DFT results

DFT-PBEsol gives Ba2SnTiO6 (space group P4mm, #99) (Pm starting geometry) an average volume per atom of 13 Å3/atom.

SCAN predicts that an isolated sheet of TiSn2S3Se3 (+1% uniaxial strain along the shortest lattice vector, other dimensions fixed) (remark: doubtful) has an electron affinity of 6.1 eV.

DFT (r2SCAN) predicts that IrNi (space group P4/mmm) (on the lattice of CoNi) has a C44 of 276.3 GPa, a highest spin moment of any atom of 0.000 μB, a Voigt-Reuss-Hill Poisson ratio ν_VRH of 0.333, a polycrystalline longitudinal elastic wave velocity v_l of 6.890 km s⁻¹, an aggregate shear-wave velocity V_S of 3.448 km s⁻¹ and a Debye temperature derived from elastic moduli of 523.8 K.

r²SCAN+rVV10 predicts that VSnS4 (space group P-3m1, #164) has a magnetic moment per atom of 0.2 μB/atom.

DFT-PBEsol gives Zr3HfO8 (space group P-4m2) (+3% biaxial strain in the (110) plane, other dimensions held) an elastic strain energy of 25.80 meV/atom and an average in-plane stress (tensile positive) of 11.63 GPa.

MACE-MPA-0 (machine-learned potential) predicts that AuCd3 (space group Pm-3m, #221) (+1.6% (001) biaxial strain) has an elastic strain energy of 1.999 meV/atom and an average in-plane stress (tensile positive) of 0.936 GPa.

DFT-PBEsol gives pyrite-type PtBi2 a density of electronic states g(E) within roughly 0.4 eV on either side of the Fermi level of 0.377 states/eV per atom.

PBE+D3(BJ) gives WReS3Se (space group P3m1, #156) a density of electronic states g(E) within roughly 0.2 eV on either side of the Fermi level of 0.414 states/eV per atom.